Simulation summary

When the Zn_In defect in IGZO [P2/m] (cation-ordered structure, In site coordinated by 6 O, average distance 2.19 Å, total magnetic moment 2 μB for q = +1 and 1 μB for q = 0) is calculated with HISS (remark: such values missed their lab check), the Franck–Condon relaxation energy in charge state 0 after a vertical transition from charge state +1 is 1.65 eV. When the (O_i–H_i) defect complex in quartz (silica) [P3_221] (total magnetization (μB): 0 for q = +1, 1 for q = 0, metastable minimum for q = 0) is calculated with HISS (remark: a lower electronic state was found; such values missed their lab check), the Franck–Condon relaxation energy in charge state +1 after a vertical transition from charge state 0 is 3.85 eV and the Franck–Condon relaxation energy in charge state 0 after a vertical transition from charge state +1 is 5.76 eV. We ran HSE06 on the Hf_i defect in baddeleyite-type hafnium oxide (net magnetization 0 μB (q = 0), 1 μB (q = -1)) (remark: from an extrapolated curve; such values missed their lab check) and found that its Franck–Condon relaxation energy in charge state -1 after a vertical transition from charge state 0 is 0.86 eV and its Huang–Rhys S of the final charge state -1 after a vertical transition at the geometry of charge state 0 is 38. We ran r²SCAN on the Fe_i defect in 4H-silicon carbide (total magnetization (μB): 3 for q = +1, 2 for q = 0, metastable minimum for q = +1) (remark: such values missed their lab check) and found that its Franck–Condon relaxation energy in charge state +1 after a vertical transition from charge state 0 is 0.33 eV, its Huang–Rhys S of the final charge state +1 after a vertical transition at the geometry of charge state 0 is 5.0, its effective mode energy in charge state +1, one-dimensional +1/0 configuration coordinate is 57 meV, its Franck–Condon relaxation energy in charge state 0 after a vertical transition from charge state +1 is 0.34 eV, its Huang–Rhys S of the final charge state 0 after a vertical transition at the geometry of charge state +1 is 4.9 and its effective mode energy in charge state 0, one-dimensional +1/0 configuration coordinate is 60 meV. We ran HSE06 on the Au_Ga defect in hexagonal gallium nitride (net magnetization 1 μB (q = -1), 0 μB (q = -2)) (remark: such values missed their lab check) and found that its Franck–Condon relaxation energy in charge state -1 after a vertical transition from charge state -2 is 0.49 eV, its Huang–Rhys S of the final charge state -1 after a vertical transition at the geometry of charge state -2 is 19, its effective mode energy in charge state -1, one-dimensional -1/-2 configuration coordinate is 20 meV, its Franck–Condon relaxation energy in charge state -2 after a vertical transition from charge state -1 is 0.51 eV, its Huang–Rhys S of the final charge state -2 after a vertical transition at the geometry of charge state -1 is 20 and its effective mode energy in charge state -2, one-dimensional -1/-2 configuration coordinate is 20 meV. We ran DD-r²SCAN on the (V_Si–B_Si) defect complex in diamond cubic silicon (net magnetization 0 μB (q = +1), 1 μB (q = 0)) (remark: such values missed their lab check) and found that its Franck–Condon relaxation energy in charge state +1 after a vertical transition from charge state 0 is 0.16 eV, its Huang–Rhys S of the final charge state +1 after a vertical transition at the geometry of charge state 0 is 12, its effective mode energy in charge state +1, one-dimensional +1/0 configuration coordinate is 13 meV, its Franck–Condon relaxation energy in charge state 0 after a vertical transition from charge state +1 is 0.14 eV, its Huang–Rhys S of the final charge state 0 after a vertical transition at the geometry of charge state +1 is 11 and its effective mode energy in charge state 0, one-dimensional +1/0 configuration coordinate is 12 meV. We ran HSE06 on interstitial Ti in β-Si3N4 [P63/m] (net spin 3 μB at charge +1 and 2 μB at charge 0) (remark: one charge is never the lowest (negative U); such values missed their lab check) and found that its Franck–Condon relaxation energy in charge state +1 after a vertical transition from charge state 0 is 0.64 eV, its Huang–Rhys S of the final charge state +1 after a vertical transition at the geometry of charge state 0 is 9.3, its effective mode energy in charge state +1, one-dimensional +1/0 configuration coordinate is 56 meV, its Franck–Condon relaxation energy in charge state 0 after a vertical transition from charge state +1 is 0.52 eV, its Huang–Rhys S of the final charge state 0 after a vertical transition at the geometry of charge state +1 is 7.9 and its effective mode energy in charge state 0, one-dimensional +1/0 configuration coordinate is 49 meV. When the Ni_Ge defect in α-germanium (net magnetization 2 μB (q = 0), 1 μB (q = -1)) is calculated with HISS (remark: the spin is unsure; from an extrapolated curve; such values missed their lab check), the Franck–Condon relaxation energy in charge state 0 after a vertical transition from charge state -1 is 0.11 eV and the Huang–Rhys S of the final charge state 0 after a vertical transition at the geometry of charge state -1 is 9.6. When the Os_Al defect in α-alumina [R-3c] (net magnetization 1 μB (q = -2), 0 μB (q = -3)) is calculated with HSE06 (remark: one charge is never the lowest (negative U); such values missed their lab check), the Franck–Condon relaxation energy in charge state -2 after a vertical transition from charge state -3 is 2.72 eV. We ran DD-r²SCAN on the Ga_i defect in β-gallium oxide [C2/m] (net magnetization 1 μB (q = +2), 0 μB (q = +1)) (remark: one charge is never the lowest (negative U); such values missed their lab check) and found that its Franck–Condon relaxation energy in charge state +2 after a vertical transition from charge state +1 is 1.42 eV, its Huang–Rhys S of the final charge state +2 after a vertical transition at the geometry of charge state +1 is 37, its effective mode energy in charge state +2, one-dimensional +2/+1 configuration coordinate is 34 meV, its Franck–Condon relaxation energy in charge state +1 after a vertical transition from charge state +2 is 1.09 eV, its Huang–Rhys S of the final charge state +1 after a vertical transition at the geometry of charge state +2 is 26 and its effective mode energy in charge state +1, one-dimensional +2/+1 configuration coordinate is 36 meV. We ran HISS on Os on Zr's site in monoclinic ZrO2 [P21/c] (net spin 1 μB at charge -3 and 0 μB at charge -4, in a metastable form at charge -3) (remark: one charge is never the lowest (negative U); such values missed their lab check) and found that its Franck–Condon relaxation energy in charge state -3 after a vertical transition from charge state -4 is 0.99 eV, its Huang–Rhys S of the final charge state -3 after a vertical transition at the geometry of charge state -4 is 23, its effective mode energy in charge state -3, one-dimensional -3/-4 configuration coordinate is 36 meV, its Franck–Condon relaxation energy in charge state -4 after a vertical transition from charge state -3 is 0.98 eV, its Huang–Rhys S of the final charge state -4 after a vertical transition at the geometry of charge state -3 is 22 and its effective mode energy in charge state -4, one-dimensional -3/-4 configuration coordinate is 38 meV. When the Li_In defect in bixbyite indium oxide (In site in a shell of 6 O, mean radius 2.19 Å, charge states +1 and 0 with net moments of 1 μB and 0 μB respectively) is calculated with HSE06 (remark: the same atoms are lower as another defect; such values missed their lab check), the Franck–Condon relaxation energy in charge state +1 after a vertical transition from charge state 0 is 0.57 eV, the Huang–Rhys S of the final charge state +1 after a vertical transition at the geometry of charge state 0 is 16, the effective mode energy in charge state +1, one-dimensional +1/0 configuration coordinate is 28 meV, the Franck–Condon relaxation energy in charge state 0 after a vertical transition from charge state +1 is 1.13 eV, the Huang–Rhys S of the final charge state 0 after a vertical transition at the geometry of charge state +1 is 34 and the effective mode energy in charge state 0, one-dimensional +1/0 configuration coordinate is 29 meV.